First-principles data

* amorphous SiO$_2$ surface bearing 4.1 OH groups per nm², reaction O-[C5H15N2Si]* + MoCl5 → O-MoCl4* + [C5H15N2Si]Cl at a full inhibitor layer of tris(dimethylamino)(methyl)silane (bound by SiMe(NMe2)3 + H* → SiC5H15N2* + C2H7N; 1.4 per nm²), less one molecule per cell,, 10 Pa gas pressure, 1.45 nm² cell: transition-state theory on rev-vdW-DF2//r2SCAN+rVV10 (remark: not checked against measurements; one patch of a glass that a learned potential made; the slab has a lower form; with estimated vibrations) log10 of the rate constant of the reaction from the adsorbed state in s⁻¹ (400 °C) -9.2